Simulation summary

We ran r²SCAN+rVV10 on P63/mmc Co(0001) on P63/mmc Al5C3N(0001) and found that its minimum atom–atom distance between film and substrate is 2.24 angstrom and its dipole potential step across the interface is 1.79 eV.
When cubic Ca(111) grown on cubic Be$_2$C(111) is calculated with r²SCAN+rVV10, the minimum atom–atom distance between film and substrate is 2.88 angstrom and the dipole potential step across the interface is 0.530 eV.
We ran r²SCAN+rVV10 on hexagonal Ti$_2$AlN(10$\bar{1}$0) grown on hexagonal GaN(10$\bar{1}$0) and found that its minimum atom–atom distance between film and substrate is 1.89 angstrom and its dipole potential step across the interface is -0.326 eV.
When Pm-3m TiTc(111) on I4/mmm Ba4As2O(001) is calculated with r²SCAN+rVV10, the minimum atom–atom distance between film and substrate is 2.50 angstrom and the dipole potential step across the interface is 1.99 eV.
We ran r²SCAN+rVV10 on I4/mcm Co2B(101) on F-43m CdS(110) and found that its minimum atom–atom distance between film and substrate is 2.02 angstrom and its dipole potential step across the interface is -0.220 eV.
When tetragonal InGaP$_2$(100) [zincblende (110)] grown on cubic InP(100), fit 2 is calculated with r²SCAN+rVV10, the minimum atom–atom distance between film and substrate is 2.20 angstrom.
When rhombohedral Bi$_2$Se$_3$(0001) grown on cubic Si(111) is calculated with r²SCAN+rVV10, the minimum atom–atom distance between film and substrate is 2.31 angstrom.
When monoclinic TaSb$_2$(001) grown on orthorhombic Ag$_2$BaSnS$_4$(010) is calculated with r²SCAN+rVV10, the minimum atom–atom distance between film and substrate is 2.43 angstrom and the dipole potential step across the interface is -1.31 eV.
We ran r²SCAN+rVV10 on orthorhombic CrB(111) grown on hexagonal TlInS$_2$(0001) and found that its minimum atom–atom distance between film and substrate is 2.63 angstrom and its dipole potential step across the interface is 1.49 eV.
When Fm-3m Cu(100) on Cmmm CdUO4(010) is calculated with r²SCAN+rVV10, the minimum atom–atom distance between film and substrate is 2.01 angstrom and the dipole potential step across the interface is -0.308 eV.
When hexagonal WC(10$\bar{1}$0) grown on tetragonal MgH$_2$(100) is calculated with r²SCAN+rVV10, the minimum atom–atom distance between film and substrate is 1.10 angstrom and the dipole potential step across the interface is 2.26 eV.
We ran r²SCAN+rVV10 on tetragonal WSi$_2$(001) grown on hexagonal WS$_2$(0001) and found that its minimum atom–atom distance between film and substrate is 2.78 angstrom and its dipole potential step across the interface is -0.109 eV.
We ran r²SCAN+rVV10 on Fm-3m ScSb(100) on R-3m RbDyS2(0001) and found that its minimum atom–atom distance between film and substrate is 3.79 angstrom and its dipole potential step across the interface is 2.42 eV.
When trigonal Sc$_2$C(01$\bar{1}$1) grown on monoclinic NdNbO$_4$(110) is calculated with r²SCAN+rVV10, the minimum atom–atom distance between film and substrate is 2.05 angstrom and the dipole potential step across the interface is 1.76 eV.
We ran r²SCAN+rVV10 on cubic LuRh$_2$(110) grown on cubic Ca$_2$Nb$_2$O$_7$(110) and found that its minimum atom–atom distance between film and substrate is 2.02 angstrom and its dipole potential step across the interface is 0.478 eV.
We ran r²SCAN+rVV10 on Pm-3m TmTl(110) on P2/c InNbO4(110) and found that its minimum atom–atom distance between film and substrate is 2.07 angstrom and its dipole potential step across the interface is -0.0339 eV.